First-principles data

Within PET-MAD-S 1.6 (machine-learned potential), Ag6GaSn (Pmm2, No. 25) ((001) biaxial strain, ε_∥ = +3%, ε_⊥ = 0) is found to have an energy relative to the unstrained cell of 15.42 meV/atom and a mean in-plane stress, positive in tension of 4.240 GPa.
ordered AlAs0.5P0.5 (R3m, No. 160) (biaxially strained by +1% in the (11-20) plane) was studied in DFT-PBEsol, where its energy relative to the unstrained cell equals 2.098 meV/atom and its mean in-plane stress, positive in tension equals 1.586 GPa.
GeSi5 (P3m1, No. 156) (biaxially strained by +1.5% in the (0001) plane) was studied in DFT-PBEsol, where its energy relative to the unstrained cell equals 5.817 meV/atom and its mean in-plane stress, positive in tension equals 3.007 GPa.
ordered GeS0.125Se0.875 (Pm, No. 6) (biaxially strained by -2.4% in the (001) plane) was studied in rev-vdW-DF2, where its energy relative to the unstrained cell equals 9.093 meV/atom and its mean in-plane stress, positive in tension equals -2.682 GPa.
NaNO2 (Imm2) (-1% uniaxial strain along [010]) was studied in DFT-PBE, where its energy relative to the unstrained cell equals 0.292 meV/atom and its uniaxial stress, positive in tension equals -0.523 GPa.
ordered Mo0.5W0.5O3 (Amm2, No. 38) (biaxially strained by +1.6% in the (001) plane) was studied in PET-OMat-S (machine-learned potential), where its energy relative to the unstrained cell equals 6.990 meV/atom and its mean in-plane stress, positive in tension equals 4.552 GPa.
beta-gallium monosulfide (biaxially strained by -1% in the (0001) plane) was studied in PBE+D3(BJ), where its energy relative to the unstrained cell equals 2.090 meV/atom and its mean in-plane stress, positive in tension equals -1.397 GPa.
Within SevenNet-0+D3(BJ) (machine-learned potential), trizinc divanadate (Zn3V2O8) (Cmce, No. 64) (biaxially strained by +0.8% in the (100) plane) is found to have an energy relative to the unstrained cell of 0.845 meV/atom and a mean in-plane stress, positive in tension of 1.482 GPa.
Within PET-OMAD-S (machine-learned potential), ordered Si2.5Ge0.5C2 (Cm, No. 8) (-0.5% axial strain in the [100] direction) is found to have an energy relative to the unstrained cell of 0.313 meV/atom and a uniaxial stress, positive in tension of -1.761 GPa.
In3AlN4 (Pm) (+3% biaxial strain in the (001) plane) was studied in GFN1-xTB (tight binding), where its energy relative to the unstrained cell equals 11.82 meV/atom and its mean in-plane stress, positive in tension equals 3.858 GPa.
Within Tersoff (force field), Ge5Si9 (R3m, No. 160) (-1.5% axial strain in the [0001] direction) is found to have an energy relative to the unstrained cell of 2.430 meV/atom and a uniaxial stress, positive in tension of -2.484 GPa.
Within PET-OMAD-S (machine-learned potential), Ca3Pb (Pm-3m) (-1.6% uniaxial strain along [001]) is found to have an energy relative to the unstrained cell of 1.143 meV/atom and a uniaxial stress, positive in tension of -0.730 GPa.
Within GFN1-xTB (tight binding), Sn2Si3CGe4 (R3m, No. 160) ((0001) biaxial strain, ε_∥ = +3%, ε_⊥ = 0) is found to have an energy relative to the unstrained cell of 21.95 meV/atom and a mean in-plane stress, positive in tension of 4.925 GPa.
ordered InP0.125As0.875 (I-42m, No. 121) (biaxially strained by +0.75% in the (110) plane) was studied in GFN1-xTB (tight binding), where its energy relative to the unstrained cell equals 0.684 meV/atom and its mean in-plane stress, positive in tension equals 0.544 GPa.
Within GFN1-xTB (tight binding), SnSi2Ge3 (I-4m2, No. 119) (under +3.6% shear between [100] and [001]) is found to have an energy relative to the unstrained cell of 3.588 meV/atom and a shear stress of 1.311 GPa.
Within GFN1-xTB (tight binding), ordered Sn0.6Ge0.4 (P4/mbm, No. 127) (-0.5% axial strain in the [110] direction) is found to have an energy relative to the unstrained cell of 0.107 meV/atom and a uniaxial stress, positive in tension of -0.388 GPa.
Within PET-OMat-S+D3(BJ) (machine-learned potential), Sb2S3 (R-3m) (-2.4% biaxial strain in the (0001) plane) is found to have an energy relative to the unstrained cell of 7.440 meV/atom and a mean in-plane stress, positive in tension of -2.046 GPa.
Within MACE-MPA-0 (machine-learned potential), SnGeSi (Cm) (+1.6% biaxial strain in the (001) plane) is found to have an energy relative to the unstrained cell of 3.543 meV/atom and a mean in-plane stress, positive in tension of 1.343 GPa.
KLaTi2O6 (I-42m) (+1% uniaxial strain along [001]) was studied in PBEsol+U, where its energy relative to the unstrained cell equals 0.950 meV/atom and its uniaxial stress, positive in tension equals 2.538 GPa.
Within CHGNet 0.3.0 (machine-learned potential), GeSi3O8 (P2/m) (-2% biaxial strain in the (010) plane) is found to have an energy relative to the unstrained cell of 8.615 meV/atom and a mean in-plane stress, positive in tension of -8.700 GPa.
KCaCO3F (P-6m2, No. 187) ((0001) biaxial strain, ε_∥ = +2%, ε_⊥ = 0) was studied in DFT-PBE, where its energy relative to the unstrained cell equals 3.530 meV/atom and its mean in-plane stress, positive in tension equals 2.206 GPa.
Mg2ZnO3 (P-3m1) (+1% biaxial strain in the (0001) plane) was studied in PET-OMAD-S (machine-learned potential), where its energy relative to the unstrained cell equals 1.584 meV/atom and its mean in-plane stress, positive in tension equals 2.218 GPa.
Within PET-MAD-S 1.6 (machine-learned potential), ZrTi3Ge4Si4 (C2) (-0.5% uniaxial strain along [001]) is found to have an energy relative to the unstrained cell of 0.331 meV/atom and a uniaxial stress, positive in tension of -1.338 GPa.
Ti3Ni3Al2 (Pm, No. 6) (biaxially strained by -1% in the (001) plane) was studied in MEAM (force field), where its energy relative to the unstrained cell equals 2.137 meV/atom and its mean in-plane stress, positive in tension equals -2.441 GPa.